Calculated properties

r2SCAN shifted to the HSE06 gap run on Ba2Si2O5(OH)2·H2O (Fdd2) finished: onset of direct absorption at 1 per μm = 7.23 eV, calculated onset above band gap = 0.64 eV, onset of direct absorption at 10 per μm = 7.94 eV, direct absorption at 589 nm = 0.00 per μm, efficiency of an ideal solar cell 0.5 μm thick by direct absorption = 0.0 %
r2SCAN+U shifted to the HSE06 gap run on monoclinic Ba2CoRuO6 (barium cobalt ruthenium oxide) (C2/m) finished: calculated onset above band gap = 0.13 eV, onset of direct absorption at 10 per μm = 2.48 eV, direct absorption at 589 nm = 0.00 per μm, efficiency of an ideal solar cell 0.5 μm thick by direct absorption = 13.5 %
r²SCAN run on tetragonal intermetallic NbRh5In4 (P4/mmm) finished: mean Bader basin volume (Nb) = 13.6 Å³, mean Bader basin volume (Rh) = 18.0 Å³, mean Bader basin volume (In) = 14.9 Å³
r²SCAN run on tetragonal Cu4Si (copper silicide) (I4/m) (remark: metallic, and in good metals electrons carry most of the heat) finished: electronic thermal conductivity by Wiedemann Franz at 300 K = 130 W/(m K), bulk over shear modulus = 2.73, longitudinal sound speed = 5.52 km/s, transverse sound speed = 2.74 km/s, mean sound speed = 3.07 km/s, Debye temperature = 404 K, minimum lattice thermal conductivity = 1.2 W/(m K)
HSE run on rhombohedral CaFe2Sb2(PO4)6 (R-3) finished: calculated least direct gap = 4.45 eV, calculated band gap with spin-orbit coupling = 4.42 eV
r²SCAN run on orthorhombic TlCuPu2S4 (thallium copper plutonium sulfide) (Cmcm) finished: volume = 24.1 Å³/atom
r²SCAN run on tetragonal intermetallic Y2Rh5ZnGa2 (P4/mbm) finished: mean Bader charge (Y) = 1.72 e, mean Bader charge (Rh) = -0.84 e, mean Bader charge (Zn) = 0.29 e, mean Bader charge (Ga) = 0.22 e
r²SCAN run on monoclinic Sr3BiO6 (strontium bismuth oxide) (P2_1/c) finished: plasma frequency = 0.59 eV, rms Fermi velocity = 0.83 ×10⁵ m/s, resistivity times mean free path = 136 ×10⁻¹⁶ Ω m², lowest plasma frequency = 0.43 eV, highest plasma frequency = 0.75 eV, resistivity times mean free path along best axis = 103 ×10⁻¹⁶ Ω m²
r²SCAN run on hexagonal Ta3SiC2 (P6_3/mmc) finished: electrons per atom (filled shells, Ta 5d) = 3.9, band centre from the Fermi level (filled shells, Ta 5d) = -4.40 eV, electrons per atom (filled shells, Si 3p) = 2.8, band centre from the Fermi level (filled shells, Si 3p) = -4.08 eV, electrons per atom (filled shells, C 2p) = 3.3, band centre from the Fermi level (filled shells, C 2p) = -5.28 eV
r²SCAN run on orthorhombic intermetallic MgIrPdGa (Pmmm) finished: nearest neighbours (Ir–Ga) = 2.62 Å, nearest neighbours (Mg–Pd) = 2.62 Å
r²SCAN run on orthorhombic intermetallic ZrTaMo2 (Imm2) finished: field gradient Vzz (Zr) = 3.65 ×10²¹ V/m², field gradient's asymmetry (Zr) = 0.40, quadrupole coupling size (Zr) = 15.5 MHz, highest NQR line (Zr) = 4.53 MHz, field gradient Vzz (Ta) = 7.54 ×10²¹ V/m², field gradient's asymmetry (Ta) = 0.52
r²SCAN run on tetragonal LaZrGe (lanthanum zirconium germanide) (I4/mmm) finished: quadrupole coupling size (Zr) = 22.7 MHz, highest NQR line (Zr) = 6.73 MHz, field gradient Vzz (Ge) = -0.24 ×10²¹ V/m², field gradient's asymmetry (Ge) = 0.00, quadrupole coupling size (Ge) = 1.15 MHz, highest NQR line (Ge) = 0.192 MHz
r²SCAN run on monoclinic BaPdNpS3 (barium palladium neptunium sulfide) (P2_1/m), Mössbauer signal from 237Np nuclei finished: isomer shift against NpAl2 (Np) = 12 mm/s
r²SCAN run on hexagonal intermetallic Sc3CoAl3Sn2 (P-62m) finished: interband ε2 (3 eV) = 20, interband ε2 (5 eV) = 9.8
r²SCAN run on tetragonal Au4GaSnSb2 (gold gallium tin antimonide) (I4/mmm) finished: wavelength (dip in reflectance) = 610 nm, reflectance (dip in reflectance) = 77 %
r²SCAN run on monoclinic Ca3RhC4 (calcium rhodium carbide) (C2/m) finished: plasma frequency = 2.47 eV, rms Fermi velocity = 4.40 ×10⁵ m/s, resistivity times mean free path = 37.0 ×10⁻¹⁶ Ω m², lowest plasma frequency = 2.13 eV, highest plasma frequency = 2.68 eV, resistivity times mean free path along best axis = 32.0 ×10⁻¹⁶ Ω m²
r²SCAN run on CeHS (P63/mmc) finished: other spins edge below the valence band top = 2.24 eV, other spins edge above the conduction band bottom = 0.23 eV
r²SCAN run on trigonal intermetallic LaSc2MgPt2 (P-3m1) finished: bulk modulus = 75 GPa
r²SCAN run on tetragonal intermetallic LiSrPd (P4/nmm) finished: states at the Fermi level per eV per atom of its element (Sr 4d) = 0.58, states at the Fermi level per eV per atom of its element (Pd 4d) = 0.067
r²SCAN run on tetragonal BaMnCoP2 (barium manganese cobalt phosphide) (I-4m2) finished: log moment slope with log volume = 1.41, hydrostatic bulk modulus = 62.4 GPa
r2SCAN+U run on trigonal Ba2Ti2F11 (barium titanium fluoride) (P3_221) finished: magnetisation = 0.053 T
r²SCAN run on tetragonal intermetallic La5GaAl2 (I4/mcm) finished: formation energy = -0.40 eV/atom
r²SCAN run on orthorhombic intermetallic V2Fe3Rh3 (Pmmm) finished: nearest neighbours (Fe–Rh) = 2.60 Å, nearest neighbours (Fe–Fe) = 2.62 Å, nearest neighbours (V–Rh) = 2.62 Å
r²SCAN run on orthorhombic intermetallic Au5ZnIn (Cmcm) finished: states at the Fermi level per eV per atom of its element (Au 5d) = 0.069, states at the Fermi level per eV per atom of its element (Zn 3d) = 0.005, states at the Fermi level per eV per atom of its element (In 5s) = 0.11, states at the Fermi level per eV per atom of its element (In 5p) = 0.44